First-principles data

Mo(C6H6)2 (g) + 24 H2O (g) = Mo (s) + 12 CO2 (g) + 30 H2 (g) by RPBE//rev-vdW-DF2 (remark: this method missed its lab check, putting depositions too far uphill) -> E_elec(products) − E_elec(reactants) 8.40 eV, ΔrG at 200 °C, pi = 1 bar for every gas -5.43 eV, ΔrG at 300 °C, pi = 1 bar for every gas -7.23 eV, ΔrG at 400 °C, pi = 1 bar for every gas -9.12 eV
beta-Ga2O3 (C2/m), interstitial Si, charge +4 by HSE06 (partly with r2SCAN force constants) + T-matrix (remark: not checked against measurements; the defect's scattering is probably a little low; a charged defect's resonance can depend on the cell's size; rough, as a distortion around the defect is nearly unstable) -> lowest phonon scattering resonance frequency (sharp or broad) from phase-shift analysis 0.69 THz
CH3CH(CH3)OH(ads) → CH3CH(CH2)OH(ads) + H(ads) on acetylacetonate-covered Ru(0001) (2.5 ligands/nm²), 1.59 nm² cell, acac: acetylacetonate by optB88-vdW//rev-vdW-DF2 (remark: the same calculation in rev-vdW-DF2 missed its lab check on clean surfaces' barriers; the clean surface's cell may differ in width) -> ETS(covered) − ETS(clean), both relative to the gas phase 0.12 eV
wurtzite AlN (P63mc), C on N's site next to Mg on Al's site, charge +1, spin 1/2, about C1 symmetry, nucleus: N with 1 C at 1.59 Å and 3 Al at 1.83 to 1.99 Å, 1.59 Å from the atom with the most spin by DD-PBE0 on HSE06 geometries (remark: this charge is never the stable one) -> a_iso(¹⁴N) 1.92 MHz, dipolar hyperfine coupling T of ¹⁴N (A∥ = A_iso + 2T) 5.07 MHz, ¹⁴N nuclear quadrupole coupling constant 4.34 MHz, integrated spin magnetization in the atom's Voronoi volume 0.083 electrons
fluorinated m-HfO2(-111) slab with 18.3 F atoms per nm² of surface, F atom (bonded to Xe, and to Hf of the surface) of intact adsorbed XeF2, coverage 0.76 per nm² by HSE06 ΔSCF on r2SCAN+rVV10 geometries (remark: its lab check passed, but had no case like this; the surface is metastable, as it has a lower form; a bond of the surface opens) -> F 1s binding energy (referenced to the vacuum level of the adsorbate-free surface, calibrated to one measured line) 692.18 eV
gas-phase conversion of Nb(OH)2F3 to Nb(OH)3F2 via protonolysis by H2O with release of HF by PW6B95-D3(BJ)//ωB97X-D3(BJ) (remark: the same calculation in ωB97M-V missed its lab check on activation energies; the saddle lies below the separated products; a lower saddle may exist) -> enthalpy of activation at 298 K (singlet pathway, from separated reactants) 8.5 kJ/mol
tetragonal strontium titanium oxide (I4/mcm), Co on the Ti site, charge -1, spin 2, about C1 symmetry, nucleus: Ti with 6 O at 1.87 to 2.06 Å, 3.88 Å from the atom with the most spin by HSE (remark: hardly checked against measurements for such a metal; the ground state is unsure; some of the distortion may be the host's own) -> ⁴⁷Ti principal hyperfine coupling constant (smallest in magnitude) -1.29 MHz, ⁴⁷Ti principal hyperfine coupling constant (intermediate in magnitude) -1.30 MHz, largest-magnitude principal value of the ⁴⁷Ti hyperfine tensor -2.06 MHz, core correction A1c to the isotropic ⁴⁷Ti HFCC 0.16 MHz
4H-SiC (P63mc), P on Si's site next to S on C's site, 4H polytype, charge +1, on the Si site with 4 C at 1.88 to 1.89 Å and the C site with 4 Si at 1.88 to 1.90 Å, atom: S with 3 Si at 2.14 to 2.15 Å and 1 P at 2.63 Å, part of the defect by r2SCAN ΔSCF (remark: such values missed their lab check, which had only other elements) -> S 2p BE shift referenced to the sulfur-on-carbon defect with charge +2 -1.27 eV, initial-state component of the S 2p XPS chemical shift, referenced to sulfur substituting for carbon in the +2 charge state -1.31 eV, S 2p XPS shift due to final-state effects (referenced to sulfur substituting for carbon in the +2 charge state) 0.04 eV